[HSE06 hybrid DFT] Na3Li2Fe3Zr2Ti2O15 (space group P321): calculated band-gap energy = 3.2 eV
[r²SCAN+rVV10] AsCrSe4Zr2 (space group P3m1, #156): calculated band-gap energy = 0.0 eV
[r2SCAN meta-GGA] HfSiY2 (space group Pbcm, #57): calculated band-gap energy = 0.0 eV
[r²SCAN+rVV10] CO2Si2 (space group P21, #4): calculated band-gap energy = 3.5 eV
[HSE06 hybrid DFT] Br2CaO6 (space group Fdd2, #43): calculated band-gap energy = 6.0 eV
[r²SCANh] BaZrSe3 (space group Pnma): calculated band-gap energy = 1.1 eV
[r2SCAN meta-GGA] BClK4N2 (space group P-1, #2): calculated band-gap energy = 1.6 eV
[r2SCAN meta-GGA] SrIr2O5 (space group P4bm): calculated band-gap energy = 0.0 eV
[r2SCAN meta-GGA] CuLiMn3Se4 (space group P3m1, #156): calculated band-gap energy = 1.2 eV
[HSE06 hybrid DFT] As2Hg (space group P41212, #92): calculated band-gap energy = 0.7 eV
[r2SCAN meta-GGA] MgCo6P4 (space group P-6m2): calculated band-gap energy = 0.0 eV
[r2SCAN meta-GGA] Ba2P4V (space group I-42d, #122): calculated band-gap energy = 0.3 eV
[r²SCAN+U] Al6Ni2O11 (space group P-1, #2): calculated band-gap energy = 4.0 eV
[G0W0 with spin-orbit coupling] InAlTe2 (space group P3m1): calculated band-gap energy = 1.1 eV
[HSE06 hybrid DFT] H2Si2CO3 (space group R3m, #160): calculated band-gap energy = 7.0 eV
[r²SCAN+rVV10] AuWSiTe3 (space group P-1), no spin: calculated band-gap energy = 0.0 eV
[r2SCAN meta-GGA] Mg3TiO5 (space group P3): calculated band-gap energy = 3.2 eV
[r2SCAN meta-GGA] AtF6Na (space group R-3, #148): calculated band-gap energy = 5.5 eV
[r2SCAN meta-GGA] CoFe2Sn3Zr3 (space group P-62m, #189): calculated band-gap energy = 0.0 eV
[r²SCAN+U] FeInO5Pt (space group Pbam, #55): calculated band-gap energy = 1.6 eV
[HSE06 hybrid DFT] GeMgSb2 (space group I-42d, #122): calculated band-gap energy = 0.9 eV
[HSE06 hybrid DFT] LiNd2O6Os (space group P21/c, #14) (remark: 4f levels left out): calculated band-gap energy = 2.4 eV
[r²SCAN+rVV10] Ag2NbTaTe5 (space group C2/m, #12): calculated band-gap energy = 0.0 eV
[r2SCAN meta-GGA] SnTa (space group P6/mmm, #191): calculated band-gap energy = 0.0 eV
[HSE06 hybrid DFT] Al2O4V (space group Imma, #74): calculated band-gap energy = 2.5 eV
[r²SCAN+rVV10] I6MgTe2 (space group Fddd, #70): calculated band-gap energy = 0.6 eV
[HSE06 hybrid DFT] BFMgO2 (space group P21/c, #14): calculated band-gap energy = 8.8 eV
[r2SCAN meta-GGA] Mg3Zn2O5 (space group Immm): calculated band-gap energy = 3.0 eV
[r²SCAN+U] Ni2SiO4 (space group Pmma): calculated band-gap energy = 2.9 eV
[r2SCAN meta-GGA] CuMoO4 (copper(II) molybdate) (space group C2/m, #12): calculated band-gap energy = 0.9 eV
[r2SCAN meta-GGA] GaSi3 (space group I-42d, #122): calculated band-gap energy = 0.0 eV
[r2SCAN meta-GGA] Ca3O2 (space group Fddd, #70): calculated band-gap energy = 0.2 eV